Calculations on KRhO2 (R-3m, rhombohedral) (temperature: 300) with DFT-PBEsol yield a maximum directional κ_lat at room temperature from the phonon BTE with PBEsol force constants of 44.88 W m⁻¹ K⁻¹, a lowest directional lattice thermal conductivity at room temperature (PBEsol) of 10.51 W m⁻¹ K⁻¹, a lattice thermal conductivity anisotropy ratio (max/min) at room temperature in PBEsol of 4.3, an average lattice thermal conductivity of the isotopically pure crystal at room temperature (BTE, PBEsol) of 34.22 W m⁻¹ K⁻¹, a mean relative phonon linewidth at room temperature (BTE, PBEsol) of 0.5 % and a thermal-conductivity-weighted median phonon mean free path Λ_50 at room temperature (Boltzmann transport, PBEsol) of 49.3 nm.

With DFT-PBEsol, we obtain for BeAuScS3 (P-3m1, trigonal) (temperature: 300) a maximum directional κ_lat at room temperature from the phonon BTE with PBEsol force constants of 9.11 W m⁻¹ K⁻¹, a lowest directional lattice thermal conductivity at room temperature (PBEsol) of 2.81 W m⁻¹ K⁻¹, a lattice thermal conductivity anisotropy ratio (max/min) at room temperature in PBEsol of 3.2, an average lattice thermal conductivity of the isotopically pure crystal at room temperature (BTE, PBEsol) of 7.07 W m⁻¹ K⁻¹, a mean relative phonon linewidth at room temperature (BTE, PBEsol) of 2.3 % and a relative contribution of phonon coherences to the lattice thermal conductivity at room temperature (BTE, PBEsol) of 2 %.